Calculations on Sr2Mn2CuAs2O2 (space group I-4m2) (element: Cu) with r2SCAN, initial state alone yield a mean initial-state E_B(Cu 2p3/2) of 932.50 eV and a range of initial-state Cu 2p3/2 binding energies across sites of 0.00 eV.